First-principles data

## theta-TaN (space group P-6m2)
PBE results
remark: without LO-TO splitting
highest phonon wavenumber at q = 0 (without LO–TO splitting): 528 cm^-1

## AgNO3 (space group R-3c), on the lattice of NaNO3
MACE-MPA-0 (machine-learned potential) results
remark: without LO-TO splitting
highest phonon wavenumber at q = 0 (without LO–TO splitting): 1234 cm^-1